Simulation summary

Formula & System & Method & Remark & Result \\
\hline
Al(CH$_{3}$CH(CH$_{2}$)CH$_{3}$)Br$_{2}$ adsorbate on the Al-terminated ZrAl$_{3}$(110) surface (D0₂₃ structure) & - & RPBE//rev-vdW-DF2 & the same calculation in rev-vdW-DF2 missed its lab check & binding energy to the surface (negative if bound) -0.98 eV; formation energy ΔE$_{f}$ with respect to solid aluminum and gaseous HBr, CH$_{4}$ and H$_{2}$ 0.07 eV \\
substitutional nitrogen (N_O) with additional hydrogen near the a-Al$_{2}$O$_{3}$/a-InGa$_{3}$Zn$_{2}$O$_{8}$ heterointerface & 6.3 Å into the amorphous InGa3Zn2O8 from interface 1 & TASK & one site in one model; a metastable level in HSE06; the glass itself may hold the carrier; includes a wider rearrangement of the stack; the same calculation in HSE06 missed its lab check & Fermi level above the amorphous InGa$_{3}$Zn$_{2}$O$_{8}$ VBM at which charge states +2 and +1 have equal formation energy 0.51 eV \\
hexagonal wurtzite Zn$_{0.67}$Mg$_{0.33}$O(0001) slab between the C-terminated (111) surfaces of two TaC electrodes shorted together & 8 cation planes thick, ordered alloy with zigzag chains of the rarer cation, rock-salt TaC strained to fit the film, abrupt single-domain model, planes counted from the interface that the polarization points away from & r2SCAN+rVV10 & not checked against measurements & polar cation–anion off-centring along the film normal in cation layer 1 0.52 Å; polar cation–anion off-centring along the film normal in cation layer 2 0.65 Å; polar cation–anion off-centring along the film normal in cation layer 3 0.65 Å; polar cation–anion off-centring along the film normal in cation layer 4 0.65 Å; polar cation–anion off-centring along the film normal in cation layer 5 0.65 Å; polar cation–anion off-centring along the film normal in cation layer 6 0.64 Å \\
the aqueous cleavage of the Mo-O bond of MoO2(OH)-OMoO2OH (a cluster model of MoO3) by H3PO4 & no further explicit waters, etchant at 1 mol/L, a path on which the metal first binds the new group & PBE0-D3(BJ)/SMD//B3LYP-D4 & this method missed its lab check; includes the metal's uptake of water; the metal may hold too few waters; forms with a further bridge, which can be much lower, were left out & Gibbs energy change ΔG for forming the prereaction complex from the separated reactants at 25 °C -8.8 kJ mol⁻¹; Gibbs energy of activation Δ‡G for TS1 measured from the isolated reactants (formation of the Mo-O bond, 25 °C) 2.8 kJ mol⁻¹; ΔG of the first intermediate (bond unbroken, new non-aqua ligand on the metal) vs. separated reactants at 25 °C -8.3 kJ mol⁻¹; relative free energy of the second transition structure (H transfer) at 25 °C, with the sum of the isolated reactants set to zero 23.2 kJ mol⁻¹; Gibbs free energy of the second intermediate (bond intact, new non-water ligand on the metal) relative to the separated reactants at 25 °C 20.8 kJ mol⁻¹; ΔG(TS3, Mo–O cleavage) vs. separated reactants at 25 °C 24.3 kJ mol⁻¹ \\